Computed values

Formula	Symmetry	Case	Method	Remark	Result	lab value
andalusite (Al2SiO5)	-	aluminum-site gallium (6-fold site), 1 out of 8	r2SCAN	-	substitution energy E_sub 3.26 eV	-
Ge3Si3N8	Imm2	neutral N vacancy (site 1 of 4), 28-atom cell, from the pure elements	PET-OMat-S (machine-learned potential)	-	formation energy E_f 3.08 eV	-
TiO2(B)	C2/m	(001) surface, 12.5 Å film	PBE	-	electron affinity χ 4.37 eV	TiO2 (rutile, P42/mnm): electron affinity 4 eV
delafossite CuInO2	R-3m	(10-10) surface, 3.9 Å film	RPBE	doubtful: it includes the strain energy of another functional's geometry	surface energy per unit area 0.98 J/m²	-
SnGeSi6O16	C2/m	-	HSE06	-	calculated VBM–CBM gap 5.47 eV	-
ZrTiSi4	C2/m	(001)-oriented surface, 14.4-Å-thick slab	PBEsol	-	work function 4.23 eV	-
Na4H3F	P4/mmm	(110)-oriented surface, 4.7-Å-thick slab	PET-OMat-S (machine-learned potential)	-	surface energy per unit area 0.21 J/m²	-
Sb4Sn3Ge5	P2	-	PBE	doubtful: the cell and its end members may not have kept one structure	energy relative to the composition-weighted average of SbSn2 and SbGe2 in their P2 forms 8.388 meV/atom	-
TaNbWC3	Imm2	(010)-oriented surface, 8.9-Å-thick slab	RPBE	-	work function 3.65 eV	-
Co2CdSi	P4/mmm	-	SevenNet-0 (machine-learned potential)	-	wavenumber of the lowest-lying optical phonon at the Brillouin zone centre (negative if imaginary) 94.46 1/cm	-
Fe4Co	I4/m	(110)-oriented surface, 8.9-Å-thick slab	PET-OMat-S (machine-learned potential)	-	surface energy per unit area 2.59 J/m²	-
AlVSe2S2	Pm	isolated sheet, 2-layer slab	PBE+D3(BJ)	-	largest local spin magnetic moment μ_spin 0.449 μB	-
TiVO4	Pmn21	(100)-oriented surface, 5.6-Å-thick slab	PBEsol	-	surface energy per unit area 0.27 J/m²	-
GeSb2S2Te2	R3m	Cl substituting for Te (6-fold site), 25% Cl	rVV10	-	a-axis lattice constant 4.121 angstrom; lattice parameter c 39.74 angstrom; average of the 6 shortest interatomic distances from the doping site 3.117 angstrom; ΔV/V (per-atom volumes) -1.623 %	-
C14 HfAl2	P63/mmc	-	PBEsol	-	a-axis lattice constant 5.209 angstrom; lattice parameter c 8.640 angstrom	a = 5.244 Å (MgZn2 type (C14))
CdHgTe2	R3m	-	PBE	-	a-axis lattice constant 4.698 angstrom; lattice parameter c 22.96 angstrom	-
Sn	P63/mmc	-	PBEsol	-	density of states within about 0.4 eV of the Fermi energy 0.100 states/eV per atom	-
Cu3Au-type TiPt3	-	(111)-oriented surface, 4.5-Å-thick slab	LDA	doubtful: it includes the strain energy of another functional's geometry	surface energy per unit area 2.19 J/m²	-
Zn6S5Se	P3m1	-	PBEsol	-	a-axis lattice constant 3.819 angstrom; lattice parameter c 18.75 angstrom	-
Zr3S4Se2	C2/m	isolated sheet, 2-layer slab	PBE+D3(BJ)	-	energy of cleavage 0.43 J/m²	-
Ca2ZnGe3H2	Pm	calcium-site lithium (site 1 of 2), 1 out of 8	PBE	-	substitution energy E_sub 1.50 eV	-
Ga5AlAs6	P3m1	gallium-site indium (site 2 of 5), 1 out of 15	r2SCAN	-	calculated widest gap in the density of states around E_F 0.915 eV; calculated HOMO-LUMO energy gap ΔE_HL 0.915 eV	-
RuCuAl2	P4/mmm	-	PBE	-	density of states within about 0.2 eV of the Fermi energy 0.300 states/eV per atom; average Fermi velocity 6.600 10⁵ m/s	-
Sn2ZrTiO6	P4mm	-	SevenNet-l3i5 (machine-learned potential)	-	ΔH_f -2.32 eV atom⁻¹	-
CuPt-ordered Ga2PAs	R3m	(11-20)-oriented surface, 7.8-Å-thick slab	PBE	doubtful: it includes the strain energy of another functional's geometry	surface energy per unit area 0.60 J/m²	-
HfTi2N3	Immm	(001) surface, 9.3 Å film	PBE	-	work function 3.27 eV	-
HfTi3O8	Immm	titanium-site tin (site 1 of 2), 1 out of 9	r2SCAN+D3(BJ)-ATM	-	calculated widest gap in the density of states around E_F 2.449 eV; calculated HOMO-LUMO energy gap ΔE_HL 2.449 eV	-
TiCo5In2N2	I4/mmm	-	PBEsol	-	density of states within about 0.4 eV of the Fermi energy 0.767 states/eV per atom; electron spin polarization in an energy window around E_F -19.37 %; highest Gamma-point phonon wavenumber of the calculated cell 682.1 1/cm; largest local spin magnetic moment μ_spin 0.922 μB; energy relative to the composition-weighted average of Ti3InN and Co3InN in their Pm-3m forms 8.689 meV/atom	-
HfTiGe2	Amm2	(010)-oriented surface, 3.8-Å-thick slab	LDA	-	density of states within about 0.2 eV of the Fermi energy 1.141 states/eV per atom	-
Tl2Ga2Se3Te	P3m1	Hg substituting for Tl (next to 3 Se and 1 Tl), 1 in 8	LDA	doubtful	total spin magnetic moment of the cell 0.000 μB; largest local spin magnetic moment μ_spin 0.000 μB	-
Cs4Pb4BrCl11	Pm	-	LDA	-	CBM effective mass 0.75 m_e	-
hexagonal GeSb2Te4	R-3m	(10-11) surface, 7.5 Å film	PET-OMat-S (machine-learned potential)	-	surface energy per unit area 0.16 J/m²	-